Ti2Zn5Sn in Pbam, #55; DFT-r2SCAN; states at Fermi level with spin-orbit coupling 0.41 per eV per atom
ZnNiPdO4 in Imma, #74; r2SCAN+U; quadrupole coupling size (Ni) 22.5 MHz; highest NQR line (Ni) 11.3 MHz
LaAcTh2As4 in P2/m, #10; r2SCAN+rVV10; resistivity times mean free path along worst axis 22.5 ×10⁻¹⁶ Ω m²
La6Rh2IrTe3 in C2/m, #12; r2SCAN+rVV10; interband ε2 (0.5 eV) 3.6; interband ε2 (0.75 eV) 5.6; interband ε2 (1 eV) 7.1; interband ε2 (1.25 eV) 6.9; interband ε2 (1.5 eV) 9.0; interband ε2 (2 eV) 8.2
double perovskite Tb2NiMnO6; r2SCAN+U; net moment without 4f moments 5 μB per formula unit; magnetisation without 4f moments 0.53 T
La3RhIrPdSn3 in P-6, #174; DFT-r2SCAN; mean interband ε2 from 800 to 2500 nm 20
AlN in Fm-3m; DFT-r2SCAN; mean Bader charge (Al) 2.54 e; mean Bader charge (N) -2.54 e
HfZn4 in Imma, #74; DFT-r2SCAN; shear modulus 47.0 GPa; Young's modulus 123 GPa; Poisson ratio 0.31; density 9.37 g/cm³; hydrostatic bulk modulus 107 GPa; universal anisotropy index 0.45
Ti2TaW2Mo4 in C2/m, #12; DFT-r2SCAN; electrons per atom (filled shells, Ti 3d) 2.8; band centre from the Fermi level (filled shells, Ti 3d) -1.48 eV; electrons per atom (filled shells, Ta 5d) 4.0; band centre from the Fermi level (filled shells, Ta 5d) -2.25 eV; electrons per atom (filled shells, W 5d) 5.0; band centre from the Fermi level (filled shells, W 5d) -2.30 eV
K2GeSeS2 in P-1, #2; r2SCAN+rVV10; mean electron mass 1.50 electron masses
FePt9Al2 in P4/mmm; DFT-r2SCAN; states at Fermi level with spin-orbit coupling 0.66 per eV per atom; cohesive energy with spin-orbit coupling 5.40 eV/atom
CaCu3Al2 in P6/mmm, #191; DFT-r2SCAN; absorption of a small sphere in water (400 to 700 nm) 25 μm²/μm³; absorption of a small sphere in water (700 to 1350 nm) 4.7 μm²/μm³
CoNi2AuN in P4/mmm, #123; DFT-r2SCAN; elastic constant (C11) 330 GPa; elastic constant (C12) 152 GPa; elastic constant (C13) 147 GPa; elastic constant (C33) 394 GPa; elastic constant (C44) 73.1 GPa; elastic constant (C66) 48.9 GPa
YRhAl in P-62m; DFT-r2SCAN; permittivity at 633 nm (ε1) 1.6; permittivity at 633 nm (ε2) 14
LaBi2IO8 in Cmmm; DFT-r2SCAN; volume 15.9 Å³ per atom
ordered W0.5Mo0.5Se2 in P-6m2, #187; r2SCAN+rVV10; electrons per atom (filled shells, W 5d) 5.0; band centre from the valence band top (filled shells, W 5d) -3.16 eV; electrons per atom (filled shells, Mo 4d) 5.2; band centre from the valence band top (filled shells, Mo 4d) -3.06 eV; electrons per atom (filled shells, Se 4p) 4.2; band centre from the valence band top (filled shells, Se 4p) -3.65 eV
Pt7AlSn2 in I4/mmm, #139; DFT-r2SCAN; bulk modulus 188 GPa
LaMg6Sn2 in P4/mmm, #123; DFT-r2SCAN; interband ε2 (3 eV) 11; interband ε2 (5 eV) 3.9
Tl2PaTaO8 in Cmmm, #65; DFT-r2SCAN; distance to the next valence band 0.06 eV
AuSb2As2 in C2/m, #12; r2SCAN+rVV10; mean Bader charge (Au) -0.29 e; mean Bader charge (Sb) 0.30 e; mean Bader charge (As) -0.15 e
Ca2Ir2Ge in C2/c, #15; DFT-r2SCAN; electrons per atom (filled shells, Ir 5d) 8.4; band centre from the Fermi level (filled shells, Ir 5d) -2.60 eV; electrons per atom (filled shells, Ge 4s) 1.6; band centre from the Fermi level (filled shells, Ge 4s) -9.14 eV; electrons per atom (filled shells, Ge 4p) 3.1; band centre from the Fermi level (filled shells, Ge 4p) -3.62 eV
Sr3Zn4Al2 in C2/m, #12; DFT-r2SCAN; interband ε2 (0.5 eV) 64; interband ε2 (0.75 eV) 38; interband ε2 (1 eV) 31; interband ε2 (1.25 eV) 30; interband ε2 (1.5 eV) 26; interband ε2 (2 eV) 17
LiCaSn in P-6m2; DFT-r2SCAN; resistivity times mean free path along worst axis 47.5 ×10⁻¹⁶ Ω m²
CaTi3O(PO4)3 in P2_1/m, #11; r2SCAN+U; volume 12.4 Å³ per atom